r2SCAN gives orthorhombic Lu2 O2 S1 [No. 46] an energy of formation of -3.28 eV/atom. r2SCAN predicts that In3Ga5As8 [Amm2] (remark: doubtful: it includes the strain energy of another functional's geometry) has an energy of formation of -0.41 eV/atom. LDA gives rhombohedral scandium aluminate [No. 148] an energy of formation of -3.67 eV/atom. PBEsol gives triclinic H1 O5 P1 Zn2 [No. 2] an energy of formation of -1.80 eV/atom.